Computed values

With r2SCAN, we obtain for Gd2Ni2Sn [#65] an average atomic basin volume of gadolinium from Bader analysis of 18.1 Å³, an average atomic basin volume of nickel from Bader analysis of 17.9 Å³ and an average atomic basin volume of tin from Bader analysis of 30.9 Å³. Calculations on C15H11N3O3 [#2] with r2SCAN+rVV10 yield an average atomic basin volume of carbon from Bader analysis of 9.9 Å³, an average atomic basin volume of hydrogen from Bader analysis of 6.4 Å³, an average atomic basin volume of oxygen from Bader analysis of 16.7 Å³ and an average atomic basin volume of nitrogen from Bader analysis of 10.5 Å³. With r2SCAN, we obtain for CaSc5In3 [#193] an average atomic basin volume of calcium from Bader analysis of 14.9 Å³, an average atomic basin volume of scandium from Bader analysis of 15.0 Å³ and an average atomic basin volume of indium from Bader analysis of 42.2 Å³. With r2SCAN, we obtain for AgIn4F12 [#139] an average atomic basin volume of silver from Bader analysis of 19.1 Å³, an average atomic basin volume of indium from Bader analysis of 12.0 Å³ and an average atomic basin volume of fluorine from Bader analysis of 16.1 Å³. Calculations on RbMn(SO4)2 [#12] with r2SCAN+U yield an average atomic basin volume of rubidium from Bader analysis of 26.6 Å³, an average atomic basin volume of manganese from Bader analysis of 7.9 Å³, an average atomic basin volume of sulfur from Bader analysis of 3.6 Å³ and an average atomic basin volume of oxygen from Bader analysis of 15.7 Å³. With r2SCAN+U, we obtain for Cu4OF6 [#137] an average atomic basin volume of copper from Bader analysis of 9.0 Å³, an average atomic basin volume of oxygen from Bader analysis of 12.0 Å³ and an average atomic basin volume of fluorine from Bader analysis of 11.4 Å³. With r2SCAN+rVV10, we obtain for C12H6F6N2O [C2/c] an average atomic basin volume of carbon from Bader analysis of 8.8 Å³, an average atomic basin volume of hydrogen from Bader analysis of 6.2 Å³, an average atomic basin volume of oxygen from Bader analysis of 14.9 Å³, an average atomic basin volume of nitrogen from Bader analysis of 16.2 Å³ and an average atomic basin volume of fluorine from Bader analysis of 14.8 Å³. Calculations on Nb6MoIr [#38] with r2SCAN yield an average atomic basin volume of niobium from Bader analysis of 15.8 Å³, an average atomic basin volume of molybdenum from Bader analysis of 18.5 Å³ and an average atomic basin volume of iridium from Bader analysis of 23.0 Å³.